Calculated properties

| crystal | space group | theory | remark | result |
|---|---|---|---|---|
| Mg5S4Se | I4/mmm | BEEF-vdW | - | hole effective mass (harmonic mean over directions) 0.508 m0 |
| BaSrAl4O8 | P-31m | rMS-RPBEl | - | hole effective mass (harmonic mean over directions) 2.555 m0 |
| tetragonal LaGa6AlN8 | P-42m, No. 111 | r2SCAN | - | hole effective mass (harmonic mean over directions) 1.275 m0 |
| tetragonal In3P2As | I-4m2, No. 119 | r2SCAN | - | hole effective mass (harmonic mean over directions) 0.129 m0 |
| MgInBr2Cl | P4/mmm | r2SCAN | - | hole effective mass (harmonic mean over directions) 0.574 m0 |
| trigonal YScCu2O4 | P-3m1, No. 164 | PBEsol | doubtful: two programs disagree under PBEsol | hole effective mass (harmonic mean over directions) 1.832 m0 |
| rhombohedral NaAlSbH | R3m, No. 160 | r2SCAN | doubtful | hole effective mass (harmonic mean over directions) 0.268 m0 |
| trigonal CdHgZn6Te8 | P3m1, No. 156 | r2SCAN | - | hole effective mass (harmonic mean over directions) 0.270 m0 |
| orthorhombic Sc6GaN7 | Immm, No. 71 | r2SCAN | - | hole effective mass (harmonic mean over directions) 0.406 m0 |
| orthorhombic Ca2PdO4 | Cmmm, No. 65 | WC | doubtful | hole effective mass (harmonic mean over directions) 1.565 m0 |
| rhombohedral In4AlAs4Sb | R3m, No. 160 | r2SCAN | doubtful: the gap is so narrow that the bands may be inverted | hole effective mass (harmonic mean over directions) 0.059 m0 |
| triclinic Pt2IBr3 | P1, No. 1 | PBEsol | doubtful | hole effective mass (harmonic mean over directions) 2.411 m0 |
| tetragonal KFeI4 | P-4, No. 81 | LDA | - | hole effective mass (harmonic mean over directions) 1.483 m0; largest on-site spin moment 3.377 μ_B |
| tetragonal SrGaAlS4 | P4/nbm, No. 125 | PBEsol | - | hole effective mass (harmonic mean over directions) 0.871 m0; G_Hill 23.82 GPa; Hill Young's modulus E_H 59.29 GPa; c11 63.98 GPa; c12 20.62 GPa |
| triclinic CaAlGa3O7 | P1, No. 1 | LDA | doubtful | hole effective mass (harmonic mean over directions) 1.669 m0 |
| monoclinic Zn5NiO6 | C2/m, No. 12 | AK13 | - | hole effective mass (harmonic mean over directions) 1.177 m0; largest on-site spin moment 1.634 μ_B |